Simulation summary

Calculations on technetium replacing hafnium in m-HfO2 (charge -2, spin 1/2, about C1 symmetry, nucleus: Hf with 7 O at 2.03 to 2.27 Å, 3.13 Å from the atom with the most spin) with HSE06 (remark: hardly checked against measurements for such a metal; the isotropic part lacks core polarization) yield a ¹⁷⁷Hf A-tensor eigenvalue of smallest magnitude of 10.3 MHz, an intermediate-magnitude principal value of the ¹⁷⁷Hf hyperfine tensor of 10.7 MHz and a principal component of A(¹⁷⁷Hf) with the largest absolute value of 10.9 MHz.